crystal & space group & case & theory & remark & result \\
\hline
InGaZnO₄ quenched into the amorphous state at 270 K ps⁻¹ & - & O atom (bonded to 2 In, 1 Ga and 1 Zn; 3.47 Å from the defect) at an O vacancy holding one H (charge +1; as H on metal; the missing O was bonded to 2 In and 2 Ga; nearest metals Ga at 1.9 Å, In at 2.2 Å, Ga at 2.6 Å, In at 2.8 Å and In at 3.5 Å) & r²SCAN & such values missed their lab check; a learned potential made the glass & C_Q(¹⁷O) -2.74 MHz; quadrupolar asymmetry parameter ηQ 0.70 \\
isobutane adsorbed on hydroxylated α-Al2O3(0001), with 15.3 bridging OH per nm² & - & coverage 0.73 per nm², intact & HSE06-D3//r²SCAN+rVV10 & not checked against measurements & electronic adsorption energy ΔE_ads, exothermic negative -0.42 eV \\
a-Al₂O₃ between two Mo(110) contacts (6.2 extra O/nm²) & - & model's 3 Mo atoms bonded to nine Mo and two O in the electrode in a stack & PBEsol on r²SCAN geometries & atoms' shifts narrowly missed their lab check; one small model of the interface; the stack has a lower, rebuilt form & average Mo 3d core-level shift in the initial-state approximation, relative to the mean binding energy inside the electrode 0.17 eV; Mo 3d ΔBE (initial state, min) vs. the electrode-interior average 0.12 eV; maximum initial-state ΔEB(Mo 3d) relative to the mean EB inside the electrode 0.23 eV \\
c-silicon & - & O-vacancy pair (Oᵢ–V_Si), net spin 1 μB at charge +1 and 0 μB at charge 0 & DD-r²SCAN + one-dimensional multiphonon theory with HSE06 coupling & a lower electronic state was found; such values missed their lab check badly, and real capture can be far faster & hole trapping cross-section at 300 K, direct multiphonon mechanism, trap charge 0 before capture 2.4e-16 cm² \\
gaseous RuO2(OH)2 & - & name: dihydroxodioxoruthenium & ωB97M-V//ωB97X-D3(BJ) & - & O 2p weight in the excess-electron MO of the relaxed anion 52 %; Ru 4d weight in the excess-electron MO of the relaxed anion 46 %; root-mean-square radius of the excess electron's orbital at the optimized anion geometry 1.5 angstrom \\
Ta(NMe2)5 adsorbed on AlN(0001), with NH2 on three in four of the top Al atoms and NH3 on the rest & - & coverage 1.00 per nm², intact & ωB97M-V//r²SCAN+rVV10 & not checked against measurements; the slab has an unscreened polarization field & electronic adsorption energy ΔE_ads, exothermic negative -0.94 eV \\
*CH₃CCHCCH₃ → *CH₃CCHCCH₂ + *H on theta-CuAl₂(001) (Al-terminated) & - & - & harmonic transition-state theory on RPBE//rev-vdW-DF2 & - & log10 of the forward rate constant in s⁻¹ at 200 °C 1.0; log10 of the forward rate constant in s⁻¹ at 300 °C 3.0; log10 of the forward rate constant in s⁻¹ at 400 °C 4.5; log₁₀(k_−1/s⁻¹), reverse step, per site with θ = 1 for each reacting adsorbate, T = 300 °C 2.9 \\
surface step AlF* + H* → Al* + HF* on the Al/Rh-terminated RhAl(110) surface & - & - & RPBE//rev-vdW-DF2 & this method puts whole depositions too far uphill & reaction energy E_rxn, non-interacting separate adsorbates 2.44 eV \\
gaseous SiClI⁻ & - & doublet, anion of: chloroiodosilylene & ωB97X-D3(BJ) & - & Si–Cl separation 2.193 angstrom; Si–I separation 2.601 angstrom; θ(Cl–Si–I) 98 ° \\
C segregated at the Σ5 (310)[001] symmetric tilt grain boundary in bcc Nb & - & one solute atom per 0.86 nm² & GGA-PBEsol & only its sign in r2SCAN was checked against measurements; the two sides sheared, so it depends on the coverage & Rice-Wang change in work of separation per solute atom, solute at its most stable site on either fracture surface (negative if embrittling) 0.96 eV \\
interstitial O in a non-crystalline In-Ga-Zn mixed oxide (In:Ga:Zn = 4:1:1 by moles of metal) & - & at a site where it rests at charge 0 as a peroxide ion, with O bonded to Ga at 1.89 Å, In at 2.26 Å, and O bonded to Zn at 1.98 Å, In at 2.21 Å, Ga at 2.21 Å & r²SCAN & a learned potential made the glass; not checked against measurements, and a related check on crystals missed; a single hole may be bound too weakly; one site in one model; includes a lasting rearrangement of the glass & correlation energy U 0.51 eV \\
Ru(CO)₂* dissociation to Ru(CO)* + CO* over the Ru/Si-terminated CsCl-type RuSi(110) slab & - & - & harmonic transition-state theory on rev-vdW-DF2 & this method missed its lab check on barriers & log10 of the forward rate constant in s⁻¹ at 200 °C 5.6; log10 of the forward rate constant in s⁻¹ at 300 °C 6.9; log10 of the forward rate constant in s⁻¹ at 400 °C 7.8; log₁₀(k_−1/s⁻¹), reverse step, per site with θ = 1 for each reacting adsorbate, T = 300 °C 10.3 \\
Ni3Si & Pm-3m & interstitial B, under 1 bar each of B2H6 and H2, if no compound forms & r²SCAN & not checked against measurements & log10 of the equilibrium concentration of dissolved B in atoms per host atom at 100 °C -7.6; log10 of the equilibrium concentration of dissolved B in atoms per host atom at 400 °C -2.3 \\
hydroxylated m-ZrO₂(-111) with 4.5 bridging OH/nm² & - & reaction O-H* + Ru(EtCp)2 → O-Ru(EtCp)* + EtCpH (Ru(EtCp)2 = bis(ethylcyclopentadienyl)ruthenium) at a full inhibitor layer of acetylacetone (enol) (bound by Hacac + OH* → C5H7O2* + H2O; 3.0 per nm²), less one molecule per cell,, 1.33 nm² cell & rev-vdW-DF2//r²SCAN+rVV10 & not checked against measurements; the reference layer relaxed to a lower form & ΔE_rxn (separated reactants → adsorbed products) 1.28 eV; E(separated products) − E(separated reactants) 1.43 eV \\
porous organosilicate glass (SiCOH) with two methyl groups to three Si (modelled as Si27C18O45H54) & - & one triplet O2 molecule, at one cell's lowest site, centred 3.1 Å from the nearest atom of the undisturbed glass, closest contact O to H 2.83 Å, at rest & r²SCAN+rVV10 & the glass is a bond-switching model; the search can miss sites where the gas takes an electron or reacts & total Bader charge of the molecule -0.01 e; on-molecule spin as a fraction of the free-molecule spin (S/S_free) 0.99; length of the intramolecular bond (r_intra) 1.223 angstrom; Δr_max of the host atoms 0.07 angstrom; strain energy E_strain of the host glass 0.00 eV \\
a-Al₂O₃ on a-In₃GaZn₂O₈ & - & O atom (bonded to 1 Al at 1.80 Å, 1 Ga at 1.87 Å and 1 In at 2.20 Å; 0.2 Å into the amorphous Al2O3 from the interface) in a stack & HSE & one small model of the interface & q_O (IAO, ground state) -0.83 e \\
Ce-doped polar orthorhombic Hf₀.₅Zr₀.₅O₂ (Pca2₁) with Ce on 6.25% of cation sites & - & stress-free, one quasi-random Hf15Zr15Ce2O64 cell, lowest unconstrained path found for polarization reversal in 32 formula units & GGA-PBEsol & not checked against measurements; its saddle is one of uniform reversal & ΔEsw (switching barrier) 45.5 meV per formula unit \\
amorphous HfO2 on amorphous InGa3Zn2O8 & - & In atom (bonded to 6 O at 2.08 to 2.46 Å; 3.5 Å into the amorphous InGa3Zn2O8 from the interface) in a stack & HSE & one small model of the interface & q_In (IAO, ground state) 1.19 e \\
HN(CH₃)₂ on Si-terminated NiSi₂(111) & - & - & detailed balance with unit sticking on optB88-vdW//rev-vdW-DF2 & the same calculation in rev-vdW-DF2 missed its lab check on binding energies & log10 of the thermal desorption rate constant k_des in s⁻¹ at 200 °C 5.5; log10 of the thermal desorption rate constant k_des in s⁻¹ at 300 °C 7.4; log10 of the thermal desorption rate constant k_des in s⁻¹ at 400 °C 8.8 \\
rutile (titanium dioxide) & - & Ti-site vacancy, charge -3, spin 1/2, about C1 symmetry, nucleus: O with 3 Ti at 1.93 to 2.01 Å, 2.66 Å from the atom with the most spin & r²SCAN on HSE06 geometries & this charge is never the stable one; the sign means little, as η is near 1 & ¹⁷O NQCC 1.23 MHz \\
nonpolar Pbcn phase of HfO₂ with 6.25% of the cations replaced by Y, 3.12% by Ti and 1.56% of the O atoms removed for charge neutrality & - & stress-free, one quasi-random Hf29Y2TiO63 cell & r²SCAN & not checked against measurements & energy difference from the polar Pca2_1 phase, E − E(Pca2_1) 40.7 meV per formula unit \\
Si nitride Si-N bond cleavage by HF + H₃O⁺ (Si(NH₂)F₂-NHSiH₃ cluster, water as solvent) & - & 3 further explicit waters, etchant at 1 mol/L, its parts already together, associative path & ωB97M-V/SMD//B3LYP-D4 & this method missed its lab check; the change with temperature is unreliable; probably overstates the barrier, as another protonated group would leave first; ωB97M-V's Si-N barriers are far below those from measured etch rates & ΔG‡(80 °C, largest rise from reactants or any earlier minimum, incl. off-path) 50.0 kJ mol⁻¹; lg(k/s⁻¹) per bond from Eyring theory at 80 °C and c(preassociated etchant) = 1 mol/L 5.5 \\
amorphous In-Ga-Zn oxide (In:Ga:Zn = 5:1:6) & - & O atom (bonded to 1 In, 1 Ga and 1 Zn; 3.07 Å from the defect) at an O vacancy (charge 0; the missing O was bonded to 1 In, 1 Ga and 2 Zn; nearest metals Ga at 1.7 Å, In at 1.8 Å, Zn at 1.9 Å, Zn at 2.8 Å and Zn at 2.9 Å) & LAK on r²SCAN geometries & such values missed their lab check; a learned potential made the glass & C_Q(¹⁷O) 4.16 MHz \\
amorphous InGaZnO_x (In/Ga/Zn molar ratio 1/2/1) & - & Ga atom (bonded to 4 O; 3.49 Å from the defect) at an O vacancy (charge +2; the missing O was bonded to 1 In, 1 Ga and 1 Zn; nearest metals Zn at 2.1 Å, Ga at 2.7 Å, In at 2.9 Å, Zn at 3.4 Å and Ga at 3.5 Å) & HSE06 on r²SCAN geometries & such values missed their lab check; a learned potential made the glass; includes a lasting rearrangement of the glass & NQCC C_Q for Ga-71 10.2 MHz \\
aqueous reaction in which a water molecule, assisted by NH₃, cleaves the Si-F bond of Si(OH)₃-F & - & 3 further explicit waters, etchant at 1 mol/L, an alternative to the lowest path found, associative path & DLPNO-CCSD(T)/CBS//B3LYP-D4 plus ωB97M-V/SMD solvation & this method missed its lab check & activation free energy at 25 °C (largest rise from the reactants or any earlier minimum) 43.7 kJ mol⁻¹ \\
bare TiN(100) & - & - & r²SCAN ΔSCF on r²SCAN+rVV10 geometries & its lab check passed, but had no case like this; its calibration, in a metal, may not carry over & Fermi-referenced Ti 2p3/2 binding energy of the interior line in the bulk, calibrated using one measured line 454.73 eV \\
zinc blende gallium arsenide & - & Pb-on-Ga substitution, charge +1, no free-carrier scattering, 1e20 defects/cm³ & PBEsol (partly with r²SCAN force constants) + T-matrix and Boltzmann transport & the same calculation in r2SCAN missed its lab check on dopants that give free carriers; from a small supercell, whose images affect the defect strongly & lattice thermal conductivity κL at 300 K in the mass-only approximation for defect scattering 21.5 W/mK \\
reaction Rh(CH3C(O)CHC(CH2)O)(acac)* → Rh(acac)* + CH3C(O)CHC(CH2)O* on Rh(111) precovered with 2.5 I per nm² & - & 1.57 nm² cell, acac: acetylacetonate & harmonic transition-state theory on RPBE//rev-vdW-DF2 & DFT didn't follow the whole path & log10 of the forward rate constant in s⁻¹ at 200 °C 3.8; log10 of the forward rate constant in s⁻¹ at 300 °C 5.6; log10 of the forward rate constant in s⁻¹ at 400 °C 6.9; log₁₀(k_−1/s⁻¹), reverse step, per site with θ = 1 for each reacting adsorbate, T = 300 °C 4.6 \\
Si(001)-2x1:H containing one C atom in the subsurface position right below the reaction site & - & reaction H* + H* → H2(g) (recombinative desorption) at the two atoms of one dimer (Si-H and Si-H), 2.36 nm² cell & r²SCAN+rVV10 & - & transition-state interatomic distance of the H–H bond made in the reaction 0.95 angstrom; TS bond length of the shorter of the two Si–H bonds that are cleaved 1.70 angstrom; TS bond length of the longer of the two Si–H bonds that are cleaved 2.11 angstrom; lower bound on the TS imaginary frequency 796 1/cm \\
clean (110) surface of tungsten & - & reaction HfCl4 → HfCl3* + Cl* at a full inhibitor layer of 1,2,4-triazole (bound by triazole → C2H3N3*; 2.7 per nm²), less one molecule per cell,, 1.48 nm² cell, gas at 10 Pa & transition-state theory on optB88-vdW//r²SCAN+rVV10 & not checked against measurements; an unconfirmed saddle; the product can fall back, so it assumes a further step that takes 1 s; with estimated vibrations & log10 of the net rate per site in s⁻¹ at 150 °C, ignoring competing reactions -1.9; log10 of the net rate per site in s⁻¹ at 250 °C, ignoring competing reactions -1.5; log10 of the net rate per site in s⁻¹ at 350 °C, ignoring competing reactions -1.2 \\
Nb₄N₃ & No. 139 & Cu interstitial & optB86b-vdW on r²SCAN geometries & not checked against measurements & dissolution energy of Cu, referenced to bulk Cu 2.71 eV \\
GeCl₄ on a distorted clean cubic TaN(100) surface & - & coverage 0.65 per nm², intact & rev-vdW-DF2 & partly dissociated, with a bond stretched by over 18%; the thin slab distorts; the surface is metastable, as it has a lower form; at best metastable, as a reacted form is lower in r2SCAN+rVV10 & min. d(Cl–Ta), adsorbate Cl to surface Ta 2.48 angstrom \\